With DFT-r2SCAN, we obtain for ordered SrAu2Ge0.5Si1.5 (P-4m2, no. 115) a bare Drude plasma energy of 5.19 eV, a lowest of the three principal unscreened plasma energies of 4.29 eV, a position of the lowest plasmon resonance of 13.16 eV, a Q_LSP (−ε′/ε″) at 633 nm of 0.51, an αs (opaque sample) of 37 % and a luminous transmittance of a 10 nm thick film of 36 %. Calculations on Ni6GaGe (P4/mmm, no. 123) with DFT-r2SCAN yield a bare Drude plasma energy of 2.70 eV, a position of the lowest plasmon resonance of 18.05 eV, a Q_LSP (−ε′/ε″) at 633 nm of 0.51, an αs (opaque sample) of 32 %, a luminous transmittance of a 10 nm thick film of 18 % and a spectral width of the hyperbolic regime of 0.00 eV. With DFT-r2SCAN, we obtain for TiCu2Au3 (P4/mmm, no. 123) a bare Drude plasma energy of 5.98 eV, a lowest of the three principal unscreened plasma energies of 5.24 eV, a Q_LSP (−ε′/ε″) at 633 nm of 0.48, an αs (opaque sample) of 32 %, a luminous transmittance of a 10 nm thick film of 28 % and a spectral width of the hyperbolic regime of 0.00 eV. With DFT-r2SCAN, we obtain for BaPtCu (P-6m2) a bare Drude plasma energy of 4.01 eV, a lowest of the three principal unscreened plasma energies of 2.66 eV, a position of the lowest plasmon resonance of 6.79 eV, an αs (opaque sample) of 56 %, a luminous transmittance of a 10 nm thick film of 31 % and a spectral width of the hyperbolic regime of 0.00 eV.